Computed values

| crystal | symmetry | system | method | average Na–O bond length over 4 bonds to the defect Na [angstrom] | total spin moment m_spin [μB] |
|---|---|---|---|---|---|
| wurtzite ZnO | P63mc | Cu on Zn's site next to Na on Zn's site, charge 0, Cs symmetry | r2SCAN meta-GGA | 2.191 | 2 |